Computed values

Y2Ga2I5Cl3 (P1) by r²SCAN+rVV10 -> mean atomic volume 36.8 Å³ per atom
Al3InNPAs2 (Pmm2) by GAM -> mean atomic volume 20.7 Å³ per atom
ordered Ru2Si0.75Ge0.25 (Pm) by r2SCAN meta-GGA -> mean atomic volume 13.2 Å³ per atom
Sr2IrCdIn (Cm) by HSE06 hybrid DFT -> mean atomic volume 29.1 Å³ per atom
Ba4Li3AgHf2S10 (P1) by DFT (PBEsol) -> mean atomic volume 22.7 Å³ per atom
RuFeIr3 (C2/m) by DFT (PBEsol) -> mean atomic volume 13.3 Å³ per atom
AgCuIn2Te4 (I-42m) by r2SCAN meta-GGA -> mean atomic volume 32.1 Å³ per atom
Sn2GeC (C2/m) by PET-OMAD-S (machine-learned potential) -> mean atomic volume 21.6 Å³ per atom
Nb2TaMo5W (Cm) by PET-OMat-S (machine-learned potential) -> mean atomic volume 16.6 Å³ per atom
Cd2SnSe3S (P1) by DFT (PBEsol) -> mean atomic volume 27.0 Å³ per atom
MnPd4Zn3 (Pmmm) by HISS -> mean atomic volume 14.5 Å³ per atom
ordered MoTe0.25S1.75 (R3m) by rev-vdW-DF2 -> mean atomic volume 19.0 Å³ per atom
NbCl3Br (C2/m) by rev-vdW-DF2 -> mean atomic volume 25.4 Å³ per atom
Pd2MgAl (P4/mmm) by PET-OMAD-S (machine-learned potential) -> mean atomic volume 14.7 Å³ per atom
WPd8 (I4/mmm) by EAM (force field) -> mean atomic volume 15.2 Å³ per atom
L12 TiAl3 (Pm-3m) by DFT (PBEsol) -> mean atomic volume 15.4 Å³ per atom
Cd3ZnS2Te2 (P3m1) by DFT (PBEsol) -> mean atomic volume 27.7 Å³ per atom
SrCa3SiGe (Pm) by DFT (PBEsol) -> mean atomic volume 28.3 Å³ per atom
Ta6MnFeIr8 (Immm) by r2SCAN meta-GGA -> mean atomic volume 15.4 Å³ per atom
NiAuBi3 (P21/m) by DFT-LDA -> mean atomic volume 23.7 Å³ per atom
Ta2RhCo (Pmmm) by DFT (PBEsol) -> mean atomic volume 14.6 Å³ per atom
Rb2InBiBr6 (R3) by r2SCAN meta-GGA -> mean atomic volume 40.2 Å³ per atom
YMnFeGe2 (I-4m2) by r2SCAN meta-GGA -> mean atomic volume 17.3 Å³ per atom
La4Ag3Au (Pm) by DFT (PBEsol) -> mean atomic volume 27.0 Å³ per atom